First-principles data

## Mn2Zn5Ga (Pbam)
DFT (r2SCAN) results
theoretical density: 7.51 g cm⁻³
energy relative to competing phases: -4 meV per atom
cohesive energy (E_coh): 2.20 eV/atom
N(EF): 0.26 per eV per atom

## BaMnO3 (Pm-3m)
r2SCAN+U results
theoretical density: 6.69 g cm⁻³
energy relative to competing phases: 146 meV per atom
observed: BaMnO3 (β, hexagonal, P63/mmc): density 6.11 g/cm³ (X-ray density)

## CeIrCd2 (Cmcm)
DFT (r2SCAN) results
theoretical density: 10.60 g cm⁻³
energy relative to competing phases: 25 meV per atom
cohesive energy (E_coh): 3.79 eV/atom
N(EF): 1.05 per eV per atom

## TeSe5 (C2)
r2SCAN+rVV10 results
theoretical density: 5.18 g cm⁻³
energy relative to competing phases: 1 meV per atom
cohesive energy (E_coh): 2.67 eV/atom